{"formula": "triclinic AuAsS4", "sg": "#2", "xc": "rVV10", "calculated widest gap near the Fermi level [eV]": 1.002, "calculated gap between filled and empty levels [eV]": 1.002}
{"formula": "hexagonal BaPdAs(11-20)", "sg": "#187", "case": "8.6 Å film", "xc": "r²SCAN+SOC", "work function [eV]": 3.24}
{"formula": "tetragonal NbNi14Zn", "sg": "#123", "case": "substitutional ruthenium impurity at the nickel site (site 4 of 5), 1 in 28", "xc": "MS-B86bl", "remark": "doubtful: it includes the strain energy of another functional's geometry", "substitution energy [eV]": 0.65}
{"formula": "hexagonal ZrTiB4(11-20)", "sg": "#191", "case": "9.3 Å film", "xc": "HSE12s", "remark": "doubtful: it includes the strain energy of another functional's geometry", "surface energy [J/m2]": 4.11}
{"formula": "monoclinic AgCuS6", "sg": "#12", "xc": "rVV10", "calculated band gap [eV]": 0.00}
{"formula": "tetragonal Ti2RuB2(100)", "sg": "#127", "case": "5.8 Å film", "xc": "r2SCAN meta-GGA", "density of states within about 0.2 eV of the Fermi level [states/eV per atom]": 0.710}
{"formula": "cubic VCo7", "sg": "#225", "xc": "GGA-PBEsol", "remark": "doubtful", "density of states within about 0.4 eV of the Fermi level [states/eV per atom]": 1.244, "spin polarisation near the Fermi level [%]": -33.53, "largest spin moment on one atom [μB]": 1.599}
{"formula": "hexagonal MnFe3(0001)", "sg": "#194", "case": "3.9 Å film", "xc": "TM", "work function [eV]": 4.43}
{"formula": "half-Heusler TiPtGe", "sg": "F-43m", "case": "V substituting for Ti, 1 in 8", "xc": "r2SCAN meta-GGA", "net spin moment of the cell [μB]": 1, "largest spin moment on one atom [μB]": 1.507}
{"formula": "triclinic Au3GeSb(010)", "sg": "#2", "case": "18.7 Å film", "xc": "r2SCAN meta-GGA", "remark": "doubtful", "surface energy [J/m2]": 0.42}
{"formula": "Hf4BC3", "sg": "Pm-3m", "xc": "GGA-PBEsol", "density of states within about 0.4 eV of the Fermi level [states/eV per atom]": 0.256}
{"formula": "monoclinic CdZn3S3Te", "sg": "#8", "xc": "PET-MAD-S 1.6+D3(BJ) (machine-learned potential)", "energy of formation [eV/atom]": -0.80}